DFT results

* GaInS3 (P6_3/mmc, No. 194): r2SCAN meta-GGA (remark: doubtful) m_h* (harmonic average over directions) 0.124 m0
* AlBN2 (P3m1, No. 156), at 4 GPa: PBEsol+D3(BJ) m_h* (harmonic average over directions) 0.829 m0
* TaAlBa2O6 (P4/mmm, No. 123): GGA-PBE (remark: doubtful) m_h* (harmonic average over directions) 1.344 m0
* matlockite-type BaFI (P4/nmm), -0.75% uniaxial strain along [110]: GGA-PBEsol (remark: doubtful) m_h* (harmonic average over directions) 0.845 m0
* GaInO3 (R32, No. 155): RPBE (remark: doubtful) m_h* (harmonic average over directions) 2.289 m0
* Al2PAs (Cm, No. 8), +1.6% biaxial strain in the (001) plane: DFT-LDA m_h* (harmonic average over directions) 0.271 m0
* Zr3HfO8 (P-4m2, No. 115): r2SCAN meta-GGA (remark: doubtful) m_h* (harmonic average over directions) 1.587 m0
* 10H-ZnS: DFT-LDA m_h* (harmonic average over directions) 0.349 m0; vs experiment: ZnS (phase not stated): hole mass = 0.58 m_e (300 K, zincblende and wurtzite not distinguished)